AgP2VS6 (P2/c), 2D form, 2-layer slab by optB88-vdW (remark: not the ground state) -> E_vac − EF 5.58 eV
W3GaAl3Ge2 (C2), (001) surface, 6.7 Å film by r2SCAN meta-GGA -> E_vac − EF 4.31 eV